[harmonic transition-state theory on rev-vdW-DF2] elementary step NH3* + Cl* → NH2* + HCl* on Al/Ru-terminated RuAl(110) (remark: this method missed its lab check on barriers): log10(k_f/s⁻¹) at 200 °C, per site at unit coverages = -3.4, log10(k_f/s⁻¹) at 300 °C, per site at unit coverages = -0.6, log10(k_f/s⁻¹) at 400 °C, per site at unit coverages = 1.4, log10 of the reverse rate constant in s⁻¹ at 300 °C, per site at unit coverages = 11.0
[harmonic transition-state theory on r2SCAN+rVV10//rev-vdW-DF2] reaction Ir(C2H4)2(acac)* → Ir(C2H4)2* + acac* on Ir(111) precovered with 5.0 C2H5 per nm², 1.61 nm² cell, acac: acetylacetonate (remark: the same calculation in rev-vdW-DF2 missed its lab check on clean surfaces' barriers; the barrier may be too high, as the path starts above the reactants' lowest state; DFT didn't follow the whole path; may be too fast, as any rise to the separated fragments isn't counted): decadic logarithm of the forward rate coefficient in s⁻¹ at 200 °C = -15.7, decadic logarithm of the forward rate coefficient in s⁻¹ at 300 °C = -11.0, decadic logarithm of the forward rate coefficient in s⁻¹ at 400 °C = -7.7, log10(s_r) at 300 °C, with s_r the reactive sticking coefficient without blocking by the layer = -21.7